Formula	Symmetry	System	Method	Result
Ta2VC	P6_3/mmc	using the Ta2AlC cell parameters	HLE17	net magnetic moment μ 0.54 μ_B/atom
Pb3CdTe4	P4/mmm	-	mBEEF	average volume per atom 32.9 A^3/atom